Calculated properties

single rhodium adatom on two pseudomorphic layers of Co on Rh(111); RPBE (remark: not checked against measurements; it's partly embedded in the top layer; the added element's arrangement is assumed); ΔE$_{hop}$, easy direction 0.243 eV; energy barrier for the exchange mechanism with a surface atom 0.615 eV
single ruthenium adatom on copper (111) subjected to 1.5% in-plane biaxial compression; r2SCAN+rVV10 (remark: not checked against measurements); ΔE$_{hop}$, easy direction 0.015 eV
adsorbed Mo monomer on a pseudomorphic Re double layer on Ru(0001); GGA-PBEsol (remark: not checked against measurements; the added element's arrangement is assumed); ΔE$_{hop}$, easy direction 0.373 eV
single Mo adatom on Pt-substituted Co(0001) (Pt in 1/4 of the top layer); RPBE (remark: not checked against measurements; functionals disagree on its spin; the added element's arrangement is assumed); ΔE$_{hop}$, easy direction 0.678 eV; energy barrier for the exchange mechanism with a surface atom 1.232 eV
Mo_1 on Au(100); r2SCAN+rVV10 (remark: this method missed its lab check on barriers; the adatom is metastable, as it's lower once it enters or rearranges the surface; functionals disagree on its spin); ΔE$_{hop}$, easy direction 0.752 eV; energy barrier for the exchange mechanism with a surface atom 0.228 eV
Cu_1 on Mo(110); RPBE (remark: the same calculation in r2SCAN+rVV10 missed its lab check on barriers); ΔE$_{hop}$, easy direction 0.207 eV
single Al adatom on Al(111) with a 3:1 Al:In mixed surface layer; RPBE (remark: not checked against measurements; the added element's arrangement is assumed); ΔE$_{hop}$, easy direction 0.498 eV; energy barrier for the exchange mechanism with a surface atom 0.528 eV
a single Bi adatom on monolayer MoS2; rev-vdW-DF2 (remark: the same calculation in r2SCAN+rVV10 missed its lab check on barriers); ΔE$_{hop}$, easy direction 0.040 eV